With harmonic transition-state theory on optB88-vdW//rev-vdW-DF2, we obtain for the reaction Ru(CO)5* → Ru(CO)4* + CO* on Al-terminated RuAl(100) precovered with 6.2 CO per nm² (1.61 nm² cell) (remark: the same calculation in rev-vdW-DF2 missed its lab check on clean surfaces' barriers; may be too fast, as any rise to the separated fragments isn't counted) a 200 °C forward rate constant, log10(k/s⁻¹) of 12.7, a 300 °C forward rate constant, log10(k/s⁻¹) of 13.1 and a 400 °C forward rate constant, log10(k/s⁻¹) of 13.1.

Calculations on the reaction Rh(CH2CHCHCH2)(Cp)* → Rh(Cp)* + CH2CHCHCH2* on Rh(111) precovered with 5.7 NH per nm² (1.57 nm² cell) with harmonic transition-state theory on r²SCAN+rVV10//rev-vdW-DF2 (remark: the same calculation in rev-vdW-DF2 missed its lab check on clean surfaces' barriers; an adsorbate's ring lies on the surface, and has nearly left its metal; an adsorbed state may be short-lived; the barrier may be too high, as the path starts above the reactants' lowest state; the saddle has no imaginary mode on a rigid slab; DFT didn't follow the whole path; the slab's lower magnetic state isn't used; may be too fast, as any rise to the separated fragments isn't counted) yield a 200 °C forward rate constant, log10(k/s⁻¹) of 2.6, a 300 °C forward rate constant, log10(k/s⁻¹) of 4.4 and a 400 °C forward rate constant, log10(k/s⁻¹) of 5.7.

With harmonic transition-state theory on optB88-vdW//rev-vdW-DF2, we obtain for the surface reaction Mo(CH2CHCHCH2)3_ads → Mo(CH2CHCHCH2)2(CH2CHCCH2)_ads + H_ads on single-crystal Mo(110) (remark: the same calculation in rev-vdW-DF2 missed its lab check on barriers; the barrier may be far too high, as the path may not begin at the reactant's lowest pose) a 200 °C forward rate constant, log10(k/s⁻¹) of 5.8, a 300 °C forward rate constant, log10(k/s⁻¹) of 7.3 and a 400 °C forward rate constant, log10(k/s⁻¹) of 8.3.

With harmonic transition-state theory on r²SCAN+rVV10//rev-vdW-DF2, we obtain for the reaction Ir(chd)* + O* → Ir* + cyclo[CH(O)CHCH2CH2CHCH]* on Ir(100) (chd: 1,3-cyclohexadiene) (remark: the same calculation in rev-vdW-DF2 missed its lab check on barriers; the saddle is only one stage's, and another may be higher; DFT didn't follow the whole path) a log10 of the forward rate coefficient in s⁻¹ per surface site at 200 °C, for unit coverages of the reactants of -11.8, a log10 of the forward rate coefficient in s⁻¹ per surface site at 300 °C, for unit coverages of the reactants of -7.7, a log10 of the forward rate coefficient in s⁻¹ per surface site at 400 °C, for unit coverages of the reactants of -4.8 and a log10 of the reverse rate constant in s⁻¹ at 300 °C, per site at unit coverages of -3.2.